Q: What does DFT (r2SCAN) give for Ga2Al4N5P in P3m1, #156 ((11-20)-plane biaxial strain: +2.25%)?
A: The lattice constant a is 3.277 Å, the lattice constant c is 16.33 Å, the density is 3.879 g/cm³, the mean distance to the nearest neighbour is 1.957 Å, the shortest distance from N to its first shell of neighbours is 1.913 Å and the longest distance from N to its first shell of neighbours is 2.001 Å.

Q: What does DFT (PBEsol) give for K4Na2AsP in P-6m2 (remark: without LO-TO splitting)?
A: The highest zone-center phonon frequency is 171 cm⁻¹.

Q: What does HISS give for tetragonal YC2 (+2% [110] uniaxial strain)?
A: The density of states within about 0.2 eV of the Fermi level is 0.217 states/eV per atom, the mean Fermi velocity is 10.71 10⁵ m/s, the energy relative to the unstrained cell is 3.377 meV/atom and the uniaxial stress, positive in tension is 3.765 GPa.

Task: estimate the MACE-MPA-0 (machine-learned potential) result for NaCuC2 in P4/mmm, #123 (+0.5% [100] uniaxial strain).
Answer: energy relative to the unstrained cell 0.056 meV/atom and uniaxial stress, positive in tension 0.203 GPa